First-principles data

rhombohedral double perovskite BiBa₂SbO₆, O-site F; HSE; (+1/−1) CTL above the VBM: 2.38 eV; (+1/−1) CTL below the CBM: 0.49 eV